Compound  Space group  Case  Functional  Result
MoB4  Immm  neutral B interstitial, 25-atom cell, Mo-rich  PBEsol  defect formation enthalpy ΔH_f 2.83 eV
orthorhombic IrWO5  Amm2  neutral missing O atom (VO) (next to 2 W), 28-atom host supercell  r²SCAN  mean radial displacement of the defect's first coordination shell (positive outward) 0.145 Å; maximum host-atom displacement 0.452 Å
Cu3AsS4  Pmn21  P substituting for As, 1 in 4  PBE  lattice parameter a 7.442 Å; b 6.467 Å; lattice constant c 6.177 Å; mean distance between the dopant and its 4 nearest neighbours 2.127 Å; ΔV_atom/V_atom -1.399 %
monoclinic HfO2  P21/c  (010) surface, 7.8 Å film  PBE  average nearest-neighbour interatomic distance 2.023 Å; geometric slab thickness excluding atomic radii 6.777 Å; minimum distance between any two atoms 1.928 Å
monoclinic LiBiCl4  C2/m  isolated sheet, 1-layer  HSE06@PBE  electron affinity χ 4.28 eV
Al3PAs2  I-4m2  (100) surface, 9.9 Å film  PBEsol  surface energy σ 0.87 J/m²
CuTe  -  As atom occupying a Te lattice site (AsTe) in a sheet, site fraction 1/16  r²SCAN  lattice parameter a 3.237 Å; b 3.962 Å; height difference Δz between the highest and lowest atoms 3.909 Å; mean distance between the dopant and its 4 nearest neighbours 2.489 Å; per-atom area change ΔA/A_0 -1.324 %
CaMg2Sb2  P-3m1  -  PBEsol  calculated energy band gap 0.68 eV